1. GaBAsSb in R3m, (11-20) surface, 5.8 Å film: WC work function 4.88 eV
2. ZrMoN$_{2}$(11-20) surface in P-6m2, no. 187, 4.4 Å slab: PBE work function 3.65 eV
3. MoSTe in P6$_{3}$mc, no. 186, free-standing 2D crystal, 2-layer: PBEsol work function 3.45 eV
4. NbTiGe$_{2}$(010) surface in Cmmm, no. 65, 9.5 Å slab: PBE work function 3.75 eV
5. ZrSiSe(101) surface in P4/nmm, no. 129, 13.2 Å slab: PBEsol work function 5.04 eV
6. FeCl2 in P42/mnm, (100) surface, 14.9 Å film: PW91 (remark: not the ground state) work function 5.90 eV
7. CGeSi4 in Imm2, (010) surface, 7.2 Å film: PBEsol work function 4.85 eV
8. body-centered cubic K(001) surface, 5.2 Å slab: r2SCAN work function 2.23 eV [measured: K (bcc, Im-3m): work function = 2.3 eV (polycrystal, photoelectric)]
9. PbSiGe$_{2}$(11-20) surface in R3m, no. 160, 8.3 Å slab: PBE (remark: doubtful) work function 4.53 eV
10. ordered Sn$_{1.5}$Ge$_{1.5}$H, free-standing 2D crystal, H → Br in the outermost H layer: PBEsol work function 5.49 eV
11. FeCoB(110) surface in Fmmm, no. 69, 5.3 Å slab: PBEsol work function 4.54 eV
12. NiZnSn$_{2}$, (10-10) slab, about 7 Å thick, with indium in place of the outermost tin: PBE work function 3.82 eV
13. AuCd-type MoPt(001) surface, 9.8 Å slab: LDA work function 5.43 eV
14. W$_{4}$GaS$_{8}$(001) surface in F-43m, no. 216, 9.8 Å slab: PBE work function 4.62 eV
15. PtNiSi$_{2}$(010) surface in Pmc2$_{1}$, no. 26, 17.3 Å slab: PBEsol work function 4.77 eV
16. HfSi, (10-10) slab, approximately 13 Å thick: PBE work function 4.48 eV
17. beta-MoGe$_{2}$(110) surface, 11.8 Å slab: PBEsol work function 4.36 eV
18. ordered Co$_{2}$Hf$_{0.5}$Zr$_{0.5}$Si$_{2}$(010) surface in C2/m, no. 12, 5.6 Å slab: PBE work function 4.51 eV
19. TiSnSe$_{4}$ in Pmn2$_{1}$, no. 31, free-standing 2D crystal, 2-layer: rev-vdW-DF2 work function 6.00 eV
20. FeB$_{4}$(010) surface in Pnnm, no. 58, 13.2 Å slab: LDA work function 5.93 eV
21. Janus PtSSe in P3m1, no. 156, free-standing 2D crystal, 5-layer: PBE+D3(BJ) work function 4.38 eV
22. FeAs2 in Pnnm, (100) surface, 10.5 Å film: PBEsol (remark: doubtful) work function 4.75 eV
23. HfTi$_{2}$C$_{3}$(10-10) surface in P-3m1, no. 164, 8.2 Å slab: r2SCAN work function 4.10 eV
24. PtNi$_{3}$, (111) slab, approximately 8 Å thick: PBE work function 5.19 eV